| Crystal | Symmetry | Case | Method | Remark | Result |
|---|---|---|---|---|---|
| CdZn5O6 | Cm | +2.4% biaxial strain in the (100) plane | PET-OMAD-S (machine-learned potential) | - | strain energy 8.916 meV per atom; ⟨σ_∥⟩ (tension positive) 4.750 GPa |
| Cs4BiTaCl12 | R-3m, rhombohedral | biaxial ε_∥ = +1%, (0001) plane | PET-MAD-S 1.6+D3(BJ) (machine-learned potential) | - | strain energy 0.419 meV per atom; ⟨σ_∥⟩ (tension positive) 0.207 GPa |
| ordered W0.5Mo0.5O3 | P4cc, tetragonal | biaxial ε_∥ = -1%, (100) plane | CHGNet 0.3.0 (machine-learned potential) | doubtful | strain energy 1.855 meV per atom; ⟨σ_∥⟩ (tension positive) -1.937 GPa |
| GeSiN2O | P2_1, monoclinic | biaxial ε_∥ = -1.5%, (010) plane | PBEsol | - | strain energy 4.715 meV per atom; ⟨σ_∥⟩ (tension positive) -3.523 GPa |
| MnFeNi6 | P4/mmm, tetragonal | biaxial ε_∥ = -2.4%, (110) plane | PET-OMat-S (machine-learned potential) | - | strain energy 14.91 meV per atom; ⟨σ_∥⟩ (tension positive) -9.204 GPa |
| cadmium diiodide (CdI2) | - | 2D sheet, isotropic in-plane strain of +1% | PBEsol | - | strain energy 1.005 meV per atom; avg. in-plane σ_2D (tension > 0) 0.352 N/m |
| β-trisilicon tetranitride | P6_3/m, hexagonal | biaxial ε_∥ = -0.8%, (0001) plane | r²SCAN | - | strain energy 2.477 meV per atom; ⟨σ_∥⟩ (tension positive) -4.805 GPa |
| ordered Zr0.25Ti0.75O2 | P-4m2, tetragonal | biaxial ε_∥ = -3.6%, (110) plane | PET-OMAD-S (machine-learned potential) | - | strain energy 19.83 meV per atom; ⟨σ_∥⟩ (tension positive) -7.488 GPa |